Li4RuO5 (C2/c) | r2SCAN | magnetic moment 0.00 μ_B/atom
Y2GeS5 (P21/c) | r2SCAN | hole effective mass m_h* at 14° to the [10−1] axis 0.72 mₑ | b-axis hole effective mass 2.0 mₑ | hole effective mass m_h* at 12° to the [101] axis 4.2 mₑ
NaPtVO5 (C2/c) | r2SCAN | magnetic polarization J 0.016 T | Fermi-level spin polarization -43 %
Ra2CeIrO6 (Fm-3m) | r2SCAN | average spin moment per Ir atom including induced moments 0.99 μ_B